formula	case	theory	remark	Si-O distance at the transition state (a bond that the reaction forms) [Å]	O-H distance at the transition state (a bond that the reaction forms) [Å]	oxygen–hydrogen separation in the transition state for the bond that breaks [angstrom]	silicon–oxygen separation in the transition state for the bond that breaks [angstrom]	TS imag. freq. (lower limit) [1/cm]
amorphous SiO2 surface with 4.1 fluorine atoms per square nanometer	etch step (*O)SiF3 + H2O(g) → *OH + SiF3(OH)(g) (H2O breaking the last Si-O back bond; once the site has reacted with 1 HF), at the Si atom initially coordinated to three F at 1.56, 1.57 and 1.57 Å and one O at 1.61 Å, breaking the 1.61 Å bond, 1.45 nm² supercell	r2SCAN+rVV10	one patch of a glass that a learned potential made; one site of one small amorphous model; the surface is metastable, as it has a lower form	1.72	1.31	1.12	2.07	832